DFT results

Rb2Cd2PoO6 in #12 was studied in r2SCAN, where its Vzz at the Rb nucleus equals -9.65 ×10²¹ V/m², its Rb-site field-gradient asymmetry parameter equals 0.37, its magnitude of the Rb quadrupole coupling constant equals 31.1 MHz, its frequency of the uppermost Rb NQR line equals 15.9 MHz, its Vzz at the Cd nucleus equals 8.08 ×10²¹ V/m² and its Cd-site field-gradient asymmetry parameter equals 0.21.